First-principles data

Boltzmann equation in r²SCAN run on AlSiCN (P3m1, no. 156) finished: fraction of the phonon thermal conductivity carried by interband tunneling at 300 K (r2SCAN BTE) = 0.02 %, ratio of κL in the most conductive direction to that in the least conductive at 300 K (Boltzmann transport, r²SCAN) = 1.44, worst-direction phonon thermal conductivity kph at 300 K (Boltzmann transport, r2SCAN) = 231.84 W m⁻¹ K⁻¹, mean phonon Γ/ω (r2SCAN, 300 K) = 0.2 %, mean phonon thermal conductivity at 300 K calculated with the r2SCAN functional = 300.16 W m⁻¹ K⁻¹
r2SCAN run on Ta₂Fe₂LaSr₃O₁₂ (P1, no. 1), (10-1) surface finished: γ_surf = 1.16 J m-2
DD-r²SCANH run on TiMgN₂ (R-3m, no. 166) finished: theoretical E_gap = 1.24 eV
Ziman's formula (on r²SCAN's electron-phonon coupling, with PBEsol's spin-orbit correction) run on In₄BiSe₃ (I4/mmm, no. 139) finished: (1/ρ)(dρ/dT) of the phonon-limited resistivity at 300 K in r2SCAN with any SOC correction = 0.341 % per K
Meep, on r²SCAN run on VSb₆O₁₂ (R-3, no. 148) finished: polarization extinction ratio (PER) of the wire grid at 365 nm = 7.2 dB, pass-axis transmittance of the wire grid at 365 nm = 81 %
r²SCAN+rVV10 with independent particles and HSE06's gap, at 589 nm run on TaCuAg₂Te₄ (P-42m, no. 111) finished: Δn at 589 nm (for hν < direct Eg) = 0.264, sub-direct-gap refractive index n(589 nm) = 3.38
r2SCAN run on potassium trithiostannate (K₂SnS₃) (P-1, no. 2) finished: formation energy per atom = -1.10 eV atom⁻¹
HSE06 run on LaN₂ (P-1, no. 2) finished: theoretical density = 6.32 g/cc, ΔE vs. competing phases = 103 meV atom⁻¹